{"formula": "underdense amorphous InGaZnO4 of density 4.75 g/cm³", "case": "O atom (bonded to 2 Ga and 1 Zn; 3.58 Å from the defect) at an O vacancy holding two H (charge 0; as two H on metals; the missing O was bonded to 2 In, 1 Ga and 1 Zn; nearest metals In at 2.0 Å, Ga at 2.3 Å, In at 2.5 Å, Zn at 2.5 Å and Zn at 3.4 Å)", "xc": "LAK on r2SCAN geometries", "remark": "such values missed their lab check; a learned potential made the glass", "quadrupole coupling C_Q of ¹⁷O [MHz]": 5.04}